Simulation summary

* V_O defect in the interface region of a-SiO₂ on a-InGaZnO₄, interface model 2, 2.3 Å deep in a-InGaZnO₄, measured from interface 1: r2SCAN meta-GGA (remark: one site in one model; a metastable level in HSE06; the glass itself may hold the carrier; includes a wider rearrangement of the stack; the same calculation in HSE06 missed its lab check) transition level above valence band of amorphous InGaZnO4 (+1/0) 1.23 eV
* an O vacancy with added N near the interface of amorphous Al2O3 on amorphous InGaZnO4, 0.4 Å into the amorphous Al2O3 from interface 2: TASK (remark: one site in one model; a metastable level in HSE06; the same calculation in HSE06 missed its lab check) transition level above valence band of amorphous InGaZnO4 (0/-1) 0.92 eV
* hydrogen interstitial close to the amorphous HfO₂/amorphous InGaZnO₄ interface, within amorphous HfO₂, 1.7 Å off interface 1, attached to 1 O in charge state q = +1, to 1 O in charge state q = -1: HISS (remark: one site in one model; one charge is only metastable; the H stays a proton, with its electrons on the stack's own atoms; the same calculation in HSE06 missed its lab check) transition level above valence band of amorphous InGaZnO4 (+1/-1) 4.04 eV